DFT results

* SnGeSi14 in Amm2: TPSS (remark: doubtful: it includes the strain energy of another functional's geometry) enthalpy of mixing ΔH_mix from the Pmm2 end members GeSi7 and SnSi7 3.398 meV per atom
* CoFe in Imma, (001) slab, d_slab = 4.0 Å: GGA-PBEsol vacuum work function 4.9 eV
* ThCr2Si2-type BaRh2As2: MACE-MPA-0 (machine-learned potential) V/N 22 Å^3/atom
* rock-salt ScN in Fm-3m, (110) slab, d_slab = 11.1 Å: PBE+D2 theoretical VBM–CBM gap 0.0 eV; vs measured: bulk ScN (Fm-3m): band gap 0.9 eV
* Pb2TeSe in Pmc21: r²SCAN (remark: doubtful: it includes the strain energy of another functional's geometry) heat of formation -0.6 eV atom⁻¹
* O'3-NaNiO2 in C2/m, (100) surface, 5.0 Å film: r²SCAN surface energy γ 1.2 J/m2
* In2Ga2S3Se in P3m1, neutral S-on-Se antisite, under +1.5% of biaxial strain in the (0001) plane, 32-atom cell: PBE+D3(BJ) theoretical maximum gap around the Fermi energy 0.610 eV, theoretical E_gap (HOMO-LUMO) 0.610 eV
* SrAg2Si2 in I4/mmm, Si(i)^{0}, 25-site supercell, all Δμ = 0 relative to the elemental phases: MACE-MPA-0 (machine-learned potential) defect formation enthalpy ΔHf 2.4 eV